Computed values

We ran HISS on a (112̄0) slab of ordered Mg₀.₂Cd₀.₈S₀.₆Se₀.₄ (No. 160) (8.3 Å thick) and found that its theoretical band-gap energy is 3.0 eV.
We ran HSE06 on a (001) slab of Pb₂HgS₃ (No. 12) (12.0 Å thick) and found that its theoretical band-gap energy is 1.6 eV.
When a (010) slab of TiTa₂Mo (No. 71) (9.2 Å thick) is calculated with r2SCAN, the theoretical band-gap energy is 0.0 eV.
We ran HSE06 on a (101̄0) slab of TaMo₇ (No. 166) (3.9 Å thick) and found that its theoretical band-gap energy is 0.0 eV.